monoclinic Nb2O3Br4 [C2] by r²SCAN+rVV10 → ΔHf -1.9 eV atom⁻¹
CsRhPtPb2 [C2/m] by DFT (PBE) → ΔHf -0.2 eV atom⁻¹
tetragonal SnS2 [P42/nmc] by HSE06+D3 → ΔHf -0.4 eV atom⁻¹; vs experiment: SnS2 (berndtite, P-3m1): formation enthalpy -40 kcal/mol
orthorhombic MgHgBi [Pnma] by r2SCAN meta-GGA → ΔHf -0.1 eV atom⁻¹